DFT results

crystal & functional & valence offset (film less substrate) [eV] & conduction offset (film less substrate) [eV] \\
\hline
BaZrO3 (100)/CdSnP2 (100), lattice match 2 & r2SCAN+rVV10 with HSE06 band edges & -1.85 & 1.63 \\